Simulation summary

[G0W0 with the Bethe-Salpeter equation (from r2SCAN)] RbBa2AgO4 [I4/mmm]: calculated optical gap by G0W0 and the Bethe-Salpeter equation = 2.54 eV, energy of the lowest direct exciton by G0W0 and the Bethe-Salpeter equation = 2.54 eV, binding energy of the lowest singlet exciton on G0W0's levels = 1.22 eV